DFT results

| crystal | space group | theory | result |
|---|---|---|---|
| alpha-FeF<sub>3</sub> | - | r2SCAN+U | largest altermagnetic splitting between spin-up and spin-down bands 0.14 eV; energy of the lowest non-altermagnetic order relative to the lowest altermagnetic order 41.4 meV per magnetic atom |
| LaTiO<sub>3</sub> | #167 | r2SCAN+U | largest altermagnetic splitting between spin-up and spin-down bands 0.01 eV; avg. altermagnetic splitting ΔE<sub>avg</sub> 0.003 eV; energy of the lowest non-altermagnetic order relative to the lowest altermagnetic order 0.0 meV per magnetic atom |
| alpha-Fe2O3 | R-3c | r²SCAN | largest altermagnetic splitting between spin-up and spin-down bands 0.35 eV; energy of the lowest non-altermagnetic order relative to the lowest altermagnetic order 94.0 meV per magnetic atom |
| Co<sub>3</sub>MnF<sub>12</sub> | #15 | r2SCAN+U | largest altermagnetic splitting between spin-up and spin-down bands 0.45 eV; avg. altermagnetic splitting ΔE<sub>avg</sub> 0.166 eV; energy of the lowest non-altermagnetic order relative to the lowest altermagnetic order 9.4 meV per magnetic atom |
| Mn2VO5 | C2/c | r2SCAN+U | largest altermagnetic splitting between spin-up and spin-down bands 0.27 eV; avg. altermagnetic splitting ΔE<sub>avg</sub> 0.081 eV; energy of the lowest non-altermagnetic order relative to the lowest altermagnetic order 3.3 meV per magnetic atom |
| Ti<sub>2</sub>OsO<sub>6</sub> | #14 | r2SCAN+U | largest altermagnetic splitting between spin-up and spin-down bands 0.45 eV; avg. altermagnetic splitting ΔE<sub>avg</sub> 0.086 eV; energy of the lowest non-altermagnetic order relative to the lowest altermagnetic order 0.0 meV per magnetic atom |
| SrFeF<sub>5</sub> | #15 | r²SCAN | largest altermagnetic splitting between spin-up and spin-down bands 0.01 eV; avg. altermagnetic splitting ΔE<sub>avg</sub> 0.002 eV; energy of the lowest non-altermagnetic order relative to the lowest altermagnetic order 0.0 meV per magnetic atom |
| Ti<sub>2</sub>SnRu<sub>3</sub>O<sub>12</sub> | #109 | r2SCAN+U | largest altermagnetic splitting between spin-up and spin-down bands 0.40 eV; avg. altermagnetic splitting ΔE<sub>avg</sub> 0.139 eV; energy of the lowest non-altermagnetic order relative to the lowest altermagnetic order 21.6 meV per magnetic atom |
| YTi2O5 | C2/c | r2SCAN+U | largest altermagnetic splitting between spin-up and spin-down bands 0.05 eV; avg. altermagnetic splitting ΔE<sub>avg</sub> 0.020 eV; energy of the lowest non-altermagnetic order relative to the lowest altermagnetic order 0.0 meV per magnetic atom |
| Fe<sub>2</sub>MoO<sub>6</sub> | #9 | r2SCAN+U | largest altermagnetic splitting between spin-up and spin-down bands 0.42 eV; avg. altermagnetic splitting ΔE<sub>avg</sub> 0.112 eV |
| Fe<sub>2</sub>TiO<sub>5</sub> | #9 | r2SCAN+U | largest altermagnetic splitting between spin-up and spin-down bands 0.21 eV; avg. altermagnetic splitting ΔE<sub>avg</sub> 0.055 eV; energy of the lowest non-altermagnetic order relative to the lowest altermagnetic order 31.5 meV per magnetic atom |
| CuO | Pbam | r2SCAN+U | largest altermagnetic splitting between spin-up and spin-down bands 0.15 eV; avg. altermagnetic splitting ΔE<sub>avg</sub> 0.025 eV; energy of the lowest non-altermagnetic order relative to the lowest altermagnetic order 6.7 meV per magnetic atom |